First-principles data

Sr3InO (space group Pm-3m), neutral Sr vacancy, 40-atom cell
functional: HSE12s
density of states within about 0.4 eV of the Fermi level: 0.602 states/eV per atom

VNb2Ta3N3 (space group Cm)
functional: MS2
density of states within about 0.4 eV of the Fermi level: 0.442 states/eV per atom

Y2N (space group I41/amd)
functional: r2SCAN+rVV10
density of states within about 0.4 eV of the Fermi level: 0.822 states/eV per atom

Ni8LaCa2Sr (space group R3m)
functional: r²SCAN
density of states within about 0.4 eV of the Fermi level: 0.741 states/eV per atom
energy of mixing from Ca3LaNi8 and Sr3LaNi8 in the R3m structure: 3.983 meV/atom

Ca2ScPd4Ge3 (space group P-4m2), Sb substituting for Ge (8-fold site), 16.7% Sb
functional: AM05
density of states within about 0.4 eV of the Fermi level: 0.551 states/eV per atom

Pd14TiZr (space group P4/mmm), neutral vacant Pd site (Va_Pd) (site 5 of 5), 32-atom cell
functional: LDA
density of states within about 0.4 eV of the Fermi level: 0.953 states/eV per atom

Pd9VHf2 (space group P4/mmm), neutral Pd antisite on the Hf site (Pd_Hf), 24-atom cell
functional: r²SCAN
density of states within about 0.4 eV of the Fermi level: 0.599 states/eV per atom
spin polarisation near the Fermi level: 22.84 %
net spin moment of the cell: 2.707 μB
largest spin moment on one atom: 1.730 μB

Ni2ZrSi2 (space group I4/mmm), Nb-on-Zr substitution (Nb_Zr), 1 in 5
functional: r²SCAN
density of states within about 0.4 eV of the Fermi level: 0.583 states/eV per atom

V2BaP2 (space group I4/mmm), S-on-P substitution (S_P), 1 in 10
functional: HSE
density of states within about 0.4 eV of the Fermi level: 0.459 states/eV per atom

Al6Zn2Fe (space group P-62m), neutral vacant Zn site (Va_Zn), 27-atom cell
functional: HSE
density of states within about 0.4 eV of the Fermi level: 0.367 states/eV per atom

CoPtO2 (space group R-3m), vanadium-on-Pt substitution, 1 in 7
functional: HSE
density of states within about 0.4 eV of the Fermi level: 0.099 states/eV per atom
spin polarisation near the Fermi level: 25.36 %
net spin moment of the cell: 2.184 μB
largest spin moment on one atom: 1.821 μB

Ir2Ru4MoW (space group Amm2), neutral vacant Mo site (Va_Mo), 32-atom cell
functional: r2SCAN+rVV10+SOC
density of states within about 0.4 eV of the Fermi level: 0.808 states/eV per atom

Cu4PtTa (space group F-43m), Ni-on-Cu substitution (Ni_Cu), 1 in 16
functional: HSE
density of states within about 0.4 eV of the Fermi level: 0.340 states/eV per atom

Ag4GeSb3Te8 (space group R-3m), Se-on-Te substitution (Se_Te) (next to 3 Ag and 3 Sb), 1 in 16
functional: GGA-PBEsol
density of states within about 0.4 eV of the Fermi level: 0.304 states/eV per atom

Cu2Sb-type MnAlGe (space group P4/nmm), Co substituting for Al, 1 in 8
functional: LDA
density of states within about 0.4 eV of the Fermi level: 0.492 states/eV per atom
spin polarisation near the Fermi level: -2.95 %
net spin moment of the cell: 19.15 μB
largest spin moment on one atom: 2.408 μB

CrB-type NiB, S-on-B substitution (S_B), 1 in 12
functional: r²SCAN
density of states within about 0.4 eV of the Fermi level: 0.381 states/eV per atom

Ti3Nb2C5 (space group R-3m), neutral N interstitial (N_i), 40-atom cell
functional: r2SCAN+SOC
density of states within about 0.4 eV of the Fermi level: 0.271 states/eV per atom

NiHfY (space group P4/nmm), neutral vacant Y site (Va_Y), 24-atom cell
functional: HSE
density of states within about 0.4 eV of the Fermi level: 0.736 states/eV per atom

Ga3PdLa3Ge2 (space group P-62m), Bi-on-Ge substitution (Bi_Ge), 25% Bi
functional: HSE
density of states within about 0.4 eV of the Fermi level: 0.376 states/eV per atom

Ca2Pd3AgAs4 (space group P-4m2), neutral Ag interstitial, 40-atom cell
functional: HSE
density of states within about 0.4 eV of the Fermi level: 0.284 states/eV per atom

CaCoGa4 (space group P21/m), neutral Ca interstitial, 24-atom cell
functional: GGA-PBEsol
density of states within about 0.4 eV of the Fermi level: 0.430 states/eV per atom

NbIn (space group I4/mmm), neutral N interstitial, 24-atom cell
functional: r²SCAN
density of states within about 0.4 eV of the Fermi level: 0.534 states/eV per atom

BaSr15 (space group P4/mmm), neutral Sr vacancy (site 3 of 7), 32-atom cell
functional: r2SCAN+SOC
density of states within about 0.4 eV of the Fermi level: 1.291 states/eV per atom

SnV3 (space group P4/mmm)
functional: r²SCAN
density of states within about 0.4 eV of the Fermi level: 0.866 states/eV per atom